formula, system, functional, remark, length of the longest Cl-Si bond within the adsorbed species [Å]
SiCl4 adsorbed on Si-terminated PtSi(011) (axes b < a < c) precovered with 3.8 PF3 per nm², A = 1.58 nm², rev-vdW-DF2, the layer has a lower arrangement that the search missed, 2.04